{"formula": "orthorhombic Pu2S4Sr", "sg": "Cmcm", "xc": "r²SCAN+rVV10 shifted to the HSE06 gap", "theoretical E_onset − E_g [eV]": 0.04, "photon energy at which the direct absorption coefficient reaches 10 μm⁻¹ [eV]": 1.83, "direct-transition absorption coefficient α(589 nm) [per μm]": 9.9, "maximum theoretical PV efficiency for a 0.5-micrometer-thick absorber (direct absorption only) [%]": 27.3}
{"formula": "monoclinic Ba9Ca3Mo4N16", "sg": "P2_1", "xc": "r2SCAN", "formation energy relative to the convex hull [meV atom⁻¹]": 8, "atomisation energy per atom [eV per atom]": 5.00, "mass density [g/cm³]": 5.15}
{"formula": "BaZnGe", "sg": "P63/mmc", "xc": "r2SCAN", "modulus of rigidity [GPa]": 33.2, "elastic modulus (E) [GPa]": 80.1, "Poisson's ratio (μ)": 0.21, "mass density [g/cm³]": 5.52, "K [GPa]": 45.3, "universal anisotropy": 0.12}
{"formula": "triclinic C10H20N2O2", "sg": "P-1", "xc": "r²SCAN+rVV10 shifted to the HSE06 gap", "photon energy at which the direct absorption coefficient reaches 1 μm⁻¹ [eV]": 5.96, "theoretical E_onset − E_g [eV]": 0.03, "photon energy at which the direct absorption coefficient reaches 10 μm⁻¹ [eV]": 6.06, "direct-transition absorption coefficient α(589 nm) [per μm]": 0.00, "maximum theoretical PV efficiency for a 0.5-micrometer-thick absorber (direct absorption only) [%]": 0.0}
{"formula": "trigonal Al2O8Si2Yb", "sg": "P-3c1", "xc": "r2SCAN", "ytterbium 5d density of states at the Fermi energy per eV per ytterbium atom": 0.00, "ytterbium 4f density of states at the Fermi energy per eV per ytterbium atom": 1.86, "aluminum 3p density of states at the Fermi energy per eV per aluminum atom": 0.001, "silicon 3p density of states at the Fermi energy per eV per silicon atom": 0.001, "oxygen 2p density of states at the Fermi energy per eV per oxygen atom": 0.001}
{"formula": "tetragonal Rh9Ti2V", "sg": "P4/mmm", "xc": "r2SCAN", "avg. Bader charge (Ti) [e]": 1.56, "avg. Bader charge (V) [e]": 1.30, "avg. Bader charge (Rh) [e]": -0.49}
{"formula": "monoclinic BrF2NaSn", "sg": "P2_1/m", "xc": "r2SCAN", "r2SCAN E_g w/o SOC [eV]": 3.59}
{"formula": "AgVICl6", "sg": "P1", "xc": "HSE06", "theoretical smallest direct band-gap energy E_g,dir [eV]": 1.96, "theoretical band-gap energy (incl. SOC) [eV]": 1.83}